crystal	space group	case	theory	remark	result
SbCl<sub>2</sub>I⁺ → Cl⁺ + SbClI in the gas phase	-	-	ωB97M-V//ωB97X-D3(BJ)	not checked against measurements	energy of dissociation at 0 K 6.67 eV
Al(C2H5)Cp adsorbed on Al/Sc-terminated Al3Sc(111)	-	-	optB88-vdW//rev-vdW-DF2	the same calculation in rev-vdW-DF2 missed its lab check; some starts fell apart, so it may be short-lived	formation energy E<sub>f</sub> with respect to solid aluminum and gaseous CH<sub>4</sub> and H<sub>2</sub> 5.83 eV
amorphous In-Ga-Zn-O (In:Ga:Zn = 1:1:4)	-	O atom (bonded to 2 In and 2 Zn; 3.74 Å from the defect) at interstitial H (charge +1; as a hydroxyl; nearest metals Ga at 2.5 Å, Zn at 2.5 Å, Zn at 2.6 Å, Zn at 2.7 Å and In at 2.8 Å)	r²SCAN	not checked against measurements; a learned potential made the glass; without the cell's charged background, about 0.2 eV higher per unit of positive charge; with the core hole its sign may differ	O 1s XPS binding energy shift (initial-state approximation) referenced to the mean of all O sites in the defect-free film 0.44 eV; O 1s BE shift (initial state only, same atom, defective minus pristine) 0.35 eV
the gas-phase dissociation WCp(NO)⁻ → W(NO)⁻ + Cp	-	-	ωB97M-V//ωB97X-D3(BJ)	not checked against measurements; a ground state's spin is unsure; spin-contaminated	energy of dissociation at 0 K 3.95 eV
4H-SiC(0001) slab with every top-layer silicon atom terminated by one hydrogen atom	-	Mo(CO)6 adsorbed, 0.98 nm² cell, gas at 10 Pa	transition-state theory on ωB97M-V//r2SCAN+rVV10	not checked against measurements; on the hexagonally stacked one of this polytype's two terraces	common logarithm of the fraction of sites occupied by the intact molecule at equilibrium at 250 °C, disregarding reactions -9.8
gas-phase dissociative electron attachment e⁻ + GaMe(OMe)2 → Ga(OMe)2⁻ + CH3	-	-	B2GP-PLYP-D3(BJ)//ωB97X-D3(BJ)	not checked against measurements	thermochemical threshold at 0 K 1.06 eV
ZB AlN containing 8.33% zinc and 4.17% vanadium (cation basis)	-	stress-free, one quasi-random Al42Zn4V2N48 cell	r2SCAN+rVV10	not checked against measurements	a-axis lattice constant 4.388 angstrom
C	Fd-3m	Frank partial of vacancy type, Burgers vector 1/3⟨111⟩, line along ⟨110⟩, fault plane (111), core structure: 5/7 ring, with every atom fourfold, dipole array with cores 11 Å apart	r²SCAN	not checked against measurements	core energy for a core radius of one Burgers vector 2.808 eV/Å; E<sub>core</sub> + E<sub>el</sub> + E<sub>SF</sub> per unit length of dislocation 3.874 eV/Å; pre-logarithmic factor of the dislocation elastic energy 1.253 eV/Å; ΔV/L of the dislocation 1.9 Å³/Å
scission of surface-bound CH<sub>2</sub>NH<sub>2</sub> into surface-bound CH<sub>2</sub> and NH<sub>2</sub> on the Co/Si termination of CoSi(100)	-	-	harmonic transition-state theory on rev-vdW-DF2	this method missed its lab check on barriers	log10(k<sub>f</sub>/s⁻¹) at 200 °C 4.2; log10(k<sub>f</sub>/s⁻¹) at 300 °C 5.9; log10(k<sub>f</sub>/s⁻¹) at 400 °C 7.2; lg(k<sub>rev</sub>/s⁻¹) at 300 °C, site-normalised, unit coverages 2.2
Mo(110) surface reaction step Zn(C<sub>2</sub>H<sub>5</sub>)<sub>2</sub>(s) + MoF<sub>6</sub>(s) → Zn(C<sub>2</sub>H<sub>5</sub>)<sub>2</sub>F(s) + MoF<sub>5</sub>(s), with (s) denoting an adsorbed surface species	-	-	harmonic transition-state theory on RPBE//rev-vdW-DF2	an adsorbed state has a lower form, perhaps behind a barrier; the path may rise further; only an estimate, as no saddle converged; further bonds break past the saddle	base-10 logarithm of the per-site forward rate constant in s⁻¹ at 200 °C and unit coverages 11.3; base-10 logarithm of the per-site forward rate constant in s⁻¹ at 300 °C and unit coverages 11.5; base-10 logarithm of the per-site forward rate constant in s⁻¹ at 400 °C and unit coverages 11.6
gas-phase electron–RuCl3 collision process yielding the RuCl2⁺ fragment ion, a neutral Cl atom and 2 free electrons	-	-	ωB97M-V//ωB97X-D3(BJ)	not checked against measurements	thermochemical threshold at 0 K 12.07 eV
the gas-phase dissociative electron attachment e⁻ + ZnEt(nPr) → Zn(nPr) + C2H5⁻	-	-	r2SCAN-D4//ωB97X-D3(BJ)	not checked against measurements	thermochemical threshold at 0 K 3.00 eV
I atom loss from gas-phase GeBrI<sub>2</sub>⁻ to give GeBrI⁻	-	-	ωB97M-V//ωB97X-D3(BJ)	not checked against measurements	energy of dissociation at 0 K 2.93 eV
solid SiCl4	-	molecular crystal, space group P21/c, 4 formula units per primitive cell, hypothetical packing copied from the Ge analogue	r2SCAN-D4//rev-vdW-DF2	the same calculation in rev-vdW-DF2 missed its lab check on differences between like compounds; melting and decomposition are ignored	decimal logarithm of the saturated vapour pressure in Pa at -100 °C 0.9; decimal logarithm of the saturated vapour pressure in Pa at -50 °C 3.7; decimal logarithm of the saturated vapour pressure in Pa at 0 °C 5.4; decimal logarithm of the saturated vapour pressure in Pa at 25 °C 6.0; sublimation point at 1 Torr 192 K
monoclinic HfZrO<sub>4</sub>	Pc	carbon–strontium defect pair (C<sub>O</sub>–Sr<sub>Hf</sub>), polar orthorhombic phase, Hf and Zr in alternate (001) planes, charge +4, at a 3-fold site of O, C1 symmetry, local vibrational mode: the 5th highest of 5, mostly of atoms other than the defect's C	r²SCAN	the structure changed as it relaxed; may lie within the host's longitudinal optical band	mode kinetic energy fraction on the defect C 0.03
transition state of the gas-phase ligand exchange Ru(Me-amd)2(CO)2 + BH3 → RuH(Me-amd)(CO)2 + BH2N(C(CH3)(NCH3))(CH3)	-	singlet path, step 1 of 2; Me-amd: N,N'-dimethylacetamidinate	ωB97X-D3(BJ)	-	distance between the B and N atoms that become bonded in the reaction 1.62 angstrom; B-N MBO (bond formed on reaction) 0.59
the reaction Al(C2H5)3* → Al(C2H5)2* + C2H5* on Al-terminated θ-CuAl2(001)	-	-	r2SCAN+rVV10//rev-vdW-DF2	this method puts whole depositions too far uphill	surface reaction energy ΔE, each adsorbate in its own cell -0.18 eV
B–N bond scission of BN* to B* + N* over Ru(10-15)	-	-	harmonic transition-state theory on r2SCAN+rVV10//rev-vdW-DF2	the same calculation in rev-vdW-DF2 missed its lab check on barriers	log10(k<sub>f</sub>/s⁻¹) at 200 °C -3.3; log10(k<sub>f</sub>/s⁻¹) at 300 °C -0.4; log10(k<sub>f</sub>/s⁻¹) at 400 °C 1.5; lg(k<sub>rev</sub>/s⁻¹) at 300 °C, site-normalised, unit coverages -0.3
wurtzite AlN	P6<sub>3</sub>mc	boron–magnesium defect pair (B<sub>Al</sub>–Mg<sub>Al</sub>), in its lowest form at each charge	HSE	not checked against measurements	relaxation volume ΔV<sub>rel</sub> of the 0 charge state 0.5 Å^3; strain derivative of the formation energy in charge state 0 under tensile biaxial strain in the (001) plane -47 meV/%; minimum ∂E<sub>form</sub>/∂ε over orientations, uniaxial tension along [100] with lateral relaxation, charge state 0 -48 meV/%; strain sensitivity of the defect formation energy under [100] uniaxial tensile stress, signed maximum over orientations (q = 0) 46 meV/%
free-standing defect-free h-BN monolayer with one Li adatom, at 4% biaxial tensile strain	-	-	HSE06+rVV10 on r2SCAN+rVV10 geometries	not checked against measurements	through-sheet diffusion barrier from where the atom lands 5.13 eV
methylated amorphous SiO2 (a model of SiOCH), with 2.8 Si-CH3 and 1.4 OH per nm²	-	bis(ethylcyclopentadienyl)ruthenium adsorbed, 1.45 nm² cell	transition-state theory on r2SCAN+rVV10	not checked against measurements; one patch of a glass that a learned potential made; the slab may have a lower form	Arrhenius activation energy for molecular desorption (250 °C) 0.73 eV; log10 of the attempt frequency for molecular desorption in s⁻¹ at 250 °C 17.3; log10 k<sub>des</sub> (k<sub>des</sub> in s⁻¹) for desorption of the intact molecule at 150 °C 8.6; log10 k<sub>des</sub> (k<sub>des</sub> in s⁻¹) for desorption of the intact molecule at 250 °C 10.3; log10 k<sub>des</sub> (k<sub>des</sub> in s⁻¹) for desorption of the intact molecule at 350 °C 11.4; log10 k<sub>des</sub> (k<sub>des</sub> in s⁻¹) for desorption of the intact molecule at 450 °C 12.2
the reaction CHNH* → CNH* + H* on Si-terminated TiSi(210) (axes b < c < a)	-	-	r2SCAN+rVV10//rev-vdW-DF2	the same calculation in rev-vdW-DF2 missed its lab check	barrier height from the adsorbed reactant to the transition state 0.93 eV
gas-phase dissociative ionization e⁻ + Si(NMe2)(OH) → Si(OH)⁺ + NMe2 + 2 e⁻	-	-	ωB97M-V//ωB97X-D3(BJ)	not checked against measurements	thermochemical threshold at 0 K 10.47 eV
TiCl<sub>2</sub>(NC<sub>4</sub>H<sub>8</sub>)⁺ formation from gaseous TiCl<sub>3</sub>(NC<sub>4</sub>H<sub>8</sub>)⁺ by neutral loss of Cl	-	ligand: pyrrolidino	ωB97M-V//ωB97X-D3(BJ)	not checked against measurements; the ion is at best metastable	energy of dissociation at 0 K 3.12 eV
gas-phase reaction Ru(PhEt)(C4H6) → Ru(C4H6) + PhEt	-	C4H6: butadiene, PhEt: ethylbenzene	a collision-limit estimate on ωB97M(2)//PBE0-D3(BJ)	not checked against measurements; far from the other functionals	log10 of an upper bound on the high-pressure rate constant in s⁻¹ at 200 °C -19.4; log10 of an upper bound on the high-pressure rate constant in s⁻¹ at 300 °C -12.6; log10 of an upper bound on the high-pressure rate constant in s⁻¹ at 400 °C -7.8
cubic Ni<sub>3</sub>Al	Pm-3m	interstitial boron atom (B<sub>i</sub>), most stable site, B next to 6 Ni	r²SCAN	run without spin, though r2SCAN would give the crystal moments; rough, from a coarse k-mesh	relaxation volume ΔV<sub>rel</sub> 8.5 Å^3
P solute at the fcc Rh Σ7 (321)[-111] STGB	-	interstitial, 3.7 solute atoms per nm²	PBEsol + Landauer transport	the same calculation in r2SCAN missed its lab check on pure metals' clean boundaries; may not be converged	change in specific resistance relative to the clean grain boundary -0.011 fΩ m²; AR 0.496 fΩ m²; mean electron reflection probability 53.2 %; Landauer conductance divided by cross-sectional area 1.073 ×10¹⁵ S/m²
W(110)/a-SiO<sub>2</sub>/W(110) MIM stack with an additional O areal density of 1.8 nm⁻²	-	interface 2	GGA-PBEsol	one small model of the interface; the same calculation in HSE06 failed its lab check on electron barriers	hole injection barrier from the electrode Fermi level into the oxide valence band 3.44 eV
bare W(110)	-	reaction HfCp2Cl2 → Hf(C5H5)2Cl* + Cl* (HfCp2Cl2 = dichlorobis(cyclopentadienyl)hafnium) at a full inhibitor layer of acetylacetone (enol) (bound by Hacac → C5H7O2* + ½ H2; 2.7 per nm²), 1.48 nm² cell	optB88-vdW//r2SCAN+rVV10	not checked against measurements; a product has no bond to the surface, and might desorb; other bonds change too; the inhibitors move aside, over an unknown barrier	reaction energy with the products still adsorbed, referenced to the separated reactants -0.05 eV
Al(CH3)2Cp adsorbed on Al/Rh-terminated RhAl(110)	-	-	RPBE//rev-vdW-DF2	the same calculation in rev-vdW-DF2 missed its lab check	formation energy (against Al(CH3)2Cp(g)) -0.51 eV; formation energy E<sub>f</sub> with respect to solid aluminum and gaseous CH<sub>4</sub> and H<sub>2</sub> 7.30 eV
cubic HfN	Fm-3m	migration of the tungsten interstitial	PBEsol on r2SCAN geometries	not checked against measurements	migration barrier in all three dimensions 1.80 eV; transition-state solution energy of W, highest saddle, vs. elemental bulk W 13.49 eV
W-substitutional Y in freestanding ML 2H-WS<sub>2</sub>	-	-	rev-vdW-DF2	a lower bound, as the guest's own compounds aren't counted; not checked against measurements	neutral defect formation energy under W-rich conditions, with μ_Y referenced to hcp Y 0.85 eV; neutral defect formation energy under S-rich conditions, with μ_Y referenced to hcp Y -1.64 eV